Simulation summary

Crystal & Space group & Theory & Average DOS within approximately ±0.2 eV of the Fermi level [states/eV per atom] \\
\hline
HfTaV₂Ge₂ & P4mm, No. 99 & MS-B86bl & 0.363 \\
Ca₂Au₂Cd₃ & C2/m, No. 12 & optB86b-vdW & 0.427 \\